Calculated properties

Formula & Space group & System & Theory & Remark & Result \\
\hline
diamond cubic Si & - & N(Si)–Sb(Si) complex, charge 0, atom: Sb with 3 Si at 2.54 to 2.55 Å and 1 N at 3.06 Å, part of the defect & HSE06 ΔSCF on r2SCAN geometries & such values missed their lab check, which had only other elements; one k-point can split like atoms by about 0.3 eV & Sb 3d BE shift referenced to the antimony-on-silicon defect with charge +1 -1.21 eV \\
alpha-quartz SiO2 & P3221 & Sb on Si's site, charge -1, atom: Sb with 4 O at 1.98 to 2.09 Å, part of the defect & PBEsol ΔSCF on r2SCAN geometries & such values missed their lab check, which had only other elements; less sure, as charge may have moved towards the hole & Sb 3d BE shift referenced to the antimony-on-silicon defect with charge +1 -4.54 eV \\
rutile SnO2 & P4_2/mnm & Ga(Sn)–Sb(Sn) complex, charge 0, atom: Sb with 6 O at 1.98 to 2.03 Å, part of the defect & PBEsol ΔSCF on r2SCAN geometries & such values missed their lab check, which had only other elements & Sb 3d BE shift referenced to the antimony-on-tin defect with charge +1 -0.44 eV \\
cubic Y2O3 & - & Sb(Y) center, charge -2, on the Y site with 6 O at 2.25 to 2.33 Å, atom: Sb with 3 O at 2.11 to 2.54 Å, part of the defect & HSE06 ΔSCF on r2SCAN geometries & such values missed their lab check, which had only other elements & Sb 3d BE shift referenced to the antimony-on-yttrium defect with charge +2 -3.53 eV \\
beta-Si3N4 & - & Sb(Si) center, charge -1, atom: Sb with 4 N at 2.04 to 2.53 Å, part of the defect & r2SCAN ΔSCF & such values missed their lab check, which had only other elements & Sb 3d BE shift referenced to the antimony-on-silicon defect with charge +1 -2.58 eV; initial-state contribution to the Sb 3d core-level shift relative to substitutional Sb on the Si site in charge state +1 -2.63 eV; final-state contribution to the Sb 3d core-level shift relative to Sb on the Si site in charge state +1 0.05 eV \\